When Tl2SrPuCl8 in P-1 is calculated with r2SCAN+U, the Pu–Cl nearest-neighbor distance is 2.56 Å, the Sr–Cl nearest-neighbor distance is 2.84 Å and the Tl–Cl nearest-neighbor distance is 2.98 Å.

When TlBa2LaF8 in I-4m2 is calculated with r2SCAN meta-GGA, the La–F nearest-neighbor distance is 2.46 Å, the Ba–F nearest-neighbor distance is 2.68 Å and the Tl–F nearest-neighbor distance is 2.80 Å.

We ran r2SCAN meta-GGA on KDyMo2O8 in Pbcn and found that its Mo–O nearest-neighbor distance is 1.72 Å, its Dy–O nearest-neighbor distance is 2.29 Å and its K–O nearest-neighbor distance is 2.71 Å.

When ScPt7 in Fm-3m is calculated with r2SCAN meta-GGA, the nearest-neighbour spacing d(Pt–Pt) is 2.80 Å and the Sc–Pt nearest-neighbor distance is 2.80 Å.

When La5Al2Sn5 in C2/m is calculated with r2SCAN meta-GGA, the Al–Sn nearest-neighbor distance is 2.68 Å, the nearest-neighbour spacing d(Sn–Sn) is 3.10 Å, the La–Sn nearest-neighbor distance is 3.30 Å and the La–Al nearest-neighbor distance is 3.35 Å.

When Ca2Sc3S6 in C2/m is calculated with r2SCAN meta-GGA, the Sc–S nearest-neighbor distance is 2.60 Å and the Ca–S nearest-neighbor distance is 2.79 Å.

When Ba3Sr3As2P4 in P-62m is calculated with r2SCAN+rVV10, the nearest-neighbour spacing d(P–P) is 2.28 Å, the nearest-neighbour spacing d(As–As) is 2.51 Å, the Sr–P nearest-neighbor distance is 3.07 Å and the Ba–As nearest-neighbor distance is 3.30 Å.

We ran r2SCAN+U on Cr2UTcO8 in Cmmm and found that its Tc–O nearest-neighbor distance is 1.93 Å, its Cr–O nearest-neighbor distance is 1.96 Å and its U–O nearest-neighbor distance is 2.04 Å.

We ran r2SCAN meta-GGA on CdAl2SeS3 in P1 and found that its Al–S nearest-neighbor distance is 2.26 Å, its Al–Se nearest-neighbor distance is 2.39 Å and its Cd–S nearest-neighbor distance is 2.55 Å.

When La2MgNiO6 in C2/m is calculated with r2SCAN+U, the Ni–O nearest-neighbor distance is 1.87 Å, the Mg–O nearest-neighbor distance is 2.02 Å and the La–O nearest-neighbor distance is 2.44 Å.

When C4H8N3O3P in P21 is calculated with r2SCAN+rVV10, the H–O nearest-neighbor distance is 1.01 Å, the H–N nearest-neighbor distance is 1.02 Å, the C–H nearest-neighbor distance is 1.08 Å, the C–N nearest-neighbor distance is 1.32 Å, the H–P nearest-neighbor distance is 1.40 Å and the P–O nearest-neighbor distance is 1.51 Å.

We ran r2SCAN meta-GGA on Zr3IrN in Cmcm and found that its Zr–N nearest-neighbor distance is 2.29 Å and its Zr–Ir nearest-neighbor distance is 2.74 Å.

We ran r2SCAN+rVV10 on K3Bi5Cu2S10 in Pnnm and found that its Cu–S nearest-neighbor distance is 2.33 Å, its Bi–S nearest-neighbor distance is 2.68 Å and its K–S nearest-neighbor distance is 3.09 Å.

When TaNi2Se3 in P21/m is calculated with r2SCAN+rVV10, the Ni–Se nearest-neighbor distance is 2.34 Å and the Ta–Se nearest-neighbor distance is 2.50 Å.

When Tl2UF7 in C2/c is calculated with r2SCAN+U, the U–F nearest-neighbor distance is 2.11 Å and the Tl–F nearest-neighbor distance is 2.69 Å.

We ran r2SCAN+U on Ag2Mn3(P2O7)2 in P-1 and found that its P–O nearest-neighbor distance is 1.50 Å, its Mn–O nearest-neighbor distance is 2.13 Å and its Ag–O nearest-neighbor distance is 2.36 Å.